Within rev-vdW-DF2, the band of the Si-O stretch of OH bonded to Si (mixed with the motion of the slab's own bonds; one mode per cell) at the reacting site after the step O-HfBr3* + H2S → O-HfBr2(SH)* + HBr (earlier: HfBr4 binds at O-H and loses Br as HBr) on α-cristobalite SiO2(101) with 4.9 single silanols per nm² (1.6 nm² cell) (remark: not checked against measurements; the product may have lower forms) is found to have an infrared intensity (per cell, field normal to the surface) of 43 km/mol.

a free-standing (100) film of 6 cation layers cut from polar orthorhombic (Pca21) HfO2 (polar axis c, with 1 H2O taken up on each face per 25 Å² cell) was studied in r2SCAN+rVV10 (remark: not checked against measurements; the bare film is only metastable; sensitive to the arrangement of H), where its change in ionisation energy from the bare film (from the bulk band edge, mean of both faces) equals -0.81 eV.